First-principles data

Crystal & Symmetry & System & Functional & Remark & Effective mass of electrons [m_e] & measured \\
\hline
In$_{2}$Ga$_{2}$SeTe$_{3}$ & No. 42 & - & RPBE & - & 0.19 & - \\
W3MoTe8 & P-6m2 & - & DFT (PBEsol) & - & 0.48 & - \\
barium lead zirconium oxide (BaPbZr$_{2}$O$_{6}$) & No. 65 & - & DFT-LDA & - & 0.58 & - \\
gallium aluminum phosphide (GaAlP$_{2}$) & No. 156 & under uniaxial strain of -0.75% in the [11$\bar{2}$0] direction & MS2 & - & 0.37 & - \\
Cd$_{3}$S$_{2}$Se & No. 156 & under biaxial strain of -1.5% in the (0001) plane & DFT (PBE) & - & 0.10 & - \\
Zn4S3O & Cm & - & DFT (PBE) & - & 0.17 & - \\
CaCO$_{3}$ (calcium carbonate) & No. 62 & under biaxial strain of +0.8% in the (001) plane & r2SCAN+D3(BJ) & - & 1.34 & - \\
MgCd3S4 & Pm & on the lattice of MgZn3S4 & vdW-DF-C09 & - & 0.19 & - \\
SnPF & No. 156 & - & PBE+D3(BJ) & - & 0.56 & - \\
Pb2SbNbO6 & Amm2 & - & r2SCAN meta-GGA & - & 0.64 & - \\
lithium indium vanadium oxide (Li$_{4}$InVO$_{6}$) & No. 8 & - & DFT (PBE) & doubtful & 4.13 & - \\
barium lanthanum niobium oxide (Ba$_{2}$LaNbO$_{6}$) & No. 12 & under biaxial strain of +1% in the (001) plane & RPBE & - & 0.77 & - \\
10H-ZnS & P63mc & -3% biaxial strain in the (10-10) plane & DFT (PBE) & - & 0.18 & unstrained ZnS (phase not stated): electron mass 0.28 m_e (at Γ) \\
lanthanum lutetium aluminum oxide (LaLuAl$_{2}$O$_{6}$) & No. 155 & - & DFT (PBEsol) & - & 1.56 & - \\
TiSiC2 & P3m1 & +3% biaxial strain in the (0001) plane & DFT (PBEsol) & doubtful & 0.84 & - \\
sodium lithium hydride (NaLi$_{3}$H$_{4}$) & No. 47 & under biaxial strain of +0.75% in the (100) plane & DFT (PBE) & - & 0.38 & - \\
ZnSnO$_{3}$ (zinc metastannate) & No. 12 & under uniaxial strain of -2% in the [010] direction & DFT (PBEsol) & - & 0.17 & - \\
magnesium zinc oxide (Mg$_{2}$Zn$_{3}$O$_{5}$) & No. 44 & - & DFT (PBEsol) & - & 0.24 & - \\
molybdenum tungsten selenide (Mo$_{3}$WSe$_{8}$) & No. 25 & under biaxial strain of -1.5% in the (010) plane & GFN1-xTB (tight binding) & doubtful & 0.77 & - \\
MnSe (manganese(II) selenide) & No. 36 & - & optB88-vdW+U & doubtful & 0.95 & - \\
alpha-lithium metaaluminate & No. 166 & under biaxial strain of -0.75% in the (0001) plane & r2SCAN+D3(BJ) & - & 0.53 & - \\
mercury zinc sulfide (HgZnS$_{2}$) & No. 156 & under biaxial strain of +2% in the (11$\bar{2}$0) plane & DFT (PBEsol) & doubtful: the gap is so narrow that the bands may be inverted & 0.05 & - \\
Ge$_{5}$Si$_{7}$ & No. 8 & - & DFT (PBEsol) & doubtful & 0.31 & - \\
strontium zirconium tin oxide (Sr$_{2}$ZrSnO$_{6}$) & No. 87 & under biaxial strain of -0.75% in the (001) plane & DFT (PBEsol) & - & 0.51 & - \\